Calculated properties

With ωB97X-D3(BJ), we obtain for the reactant complex of the gas-phase abstraction MoHCp(CO)3 + Cl → MoCp(CO)3 + HCl (doublet) an entropy minus the summed entropies of the isolated reactants, all at 1 bar and 298 K of -106.4 J/(mol K), an internuclear distance R(Mo–Cl) of the additional bond between the two reactant fragments of 2.69 angstrom, a MBO(Mo–Cl) for the additional bond between reactants 1 and 2 of 0.76, a total Hirshfeld charge of the reactant 1 fragment of 0.41 e and a fragment spin population of reactant 1 of 0.81.
Calculations on the encounter complex in the gas-phase protolytic reaction of Al(CH3)2Cl with PH3 yielding Al(CH3)2(PH2) and HCl (singlet) with ωB97X-D3(BJ) yield an entropy minus the summed entropies of the isolated reactants, all at 1 bar and 298 K of -142.0 J/(mol K) and a total Hirshfeld charge of the reactant 1 fragment of -0.29 e.
With ωB97X-D3(BJ), we obtain for the encounter complex in the gas-phase protolytic reaction of Al(CH3)(OH)2 with H2O yielding Al(OH)3 and CH4 (singlet) an entropy minus the summed entropies of the isolated reactants, all at 1 bar and 298 K of -138.0 J/(mol K) and a total Hirshfeld charge of the reactant 1 fragment of -0.26 e.
With ωB97X-D3(BJ), we obtain for the reactant complex of the gas-phase abstraction Sc(Me-amd)3 + OH → Sc(CH3NC(CH3)NCH2)(Me-amd)2 + H2O (doublet; Me-amd: N,N'-dimethylacetamidinate) an entropy minus the summed entropies of the isolated reactants, all at 1 bar and 298 K of -138.5 J/(mol K), an internuclear distance R(Sc–O) of the additional bond between the two reactant fragments of 1.98 angstrom, a MBO(Sc–O) for the additional bond between reactants 1 and 2 of 1.07, a total Hirshfeld charge of the reactant 1 fragment of 0.34 e and a fragment spin population of reactant 1 of 0.97.